tetragonal Al3MnRu (P4mm, #99) by r2SCAN meta-GGA -> magnetic moment per atom 0.25 μB per atom
inverse perovskite AlCSc3 by r2SCAN meta-GGA -> magnetic moment per atom 0.00 μB per atom
monoclinic Lu4Al2O9 (LuAM) (P21/c, #14) by r2SCAN meta-GGA -> magnetic moment per atom 0.00 μB per atom
trigonal Ni3O9Sr4 (P321, #150) by r²SCAN+U (remark: the magnetic order is undecided) -> magnetic moment per atom 0.04 μB per atom
tetragonal AgAuNa4 (P4/mcc, #124) by r2SCAN meta-GGA -> magnetic moment per atom 0.00 μB per atom
orthorhombic ClK3Se2Te (Amm2, #38) by r²SCAN+rVV10 -> magnetic moment per atom 0.00 μB per atom
tetragonal CuOTl (P41, #76) by HSE06 hybrid DFT -> magnetic moment per atom 0.00 μB per atom
rhombohedral AlBiCl6 (R3, #146) by r2SCAN meta-GGA -> magnetic moment per atom 0.00 μB per atom
HgIn2Se2Br3 (P-1) by r²SCAN+rVV10 -> magnetic moment per atom 0.00 μB per atom
NaCa2GdFe4Ti8O24 (Pm) by r²SCAN+U (remark: the magnetic order is undecided) -> magnetic moment per atom 0.17 μB per atom
cubic Ba2Hf2O12Si3 (P213, #198) by r2SCAN meta-GGA -> magnetic moment per atom 0.00 μB per atom
cubic F3Nb2O3 (I213, #199) by GGA-PBEsol -> magnetic moment per atom 0.00 μB per atom